Ca6Ir5Al7 in P63/mcm, 193Ir Mössbauer spectrum
functional: DFT-r2SCAN
mean isomer shift against Ir metal: 0.66 mm/s

Ti5Ir4Ga in P4/mmm, no. 123, 193Ir Mössbauer parameters
functional: DFT-r2SCAN
mean isomer shift against Ir metal: 1.47 mm/s